Computed values

## MgV2Pt9 (space group P4/mmm, #123)
DFT-r2SCAN results
elastic constant (C11): 351 GPa
elastic constant (C12): 185 GPa
elastic constant (C13): 181 GPa
elastic constant (C33): 346 GPa
elastic constant (C44): 123 GPa
elastic constant (C66): 130 GPa

## Rb2CuCoBr6 (space group P-1)
r2SCAN+U+rVV10 results
volume: 28 Å³/atom

## Ac3Al4Sn2 (space group C2/m, #12)
DFT-r2SCAN results
permittivity at 633 nm (ε1): -1.4
permittivity at 633 nm (ε2): 18

## YCo3Cu2 (space group P6/mmm)
DFT-r2SCAN results
remark: metallic, and in good metals electrons carry most of the heat
bulk over shear modulus: 2.28
longitudinal sound speed: 5.12 km/s
transverse sound speed: 2.69 km/s
mean sound speed: 3.01 km/s
Debye temperature: 371 K
minimum lattice thermal conductivity: 1.0 W/(m K)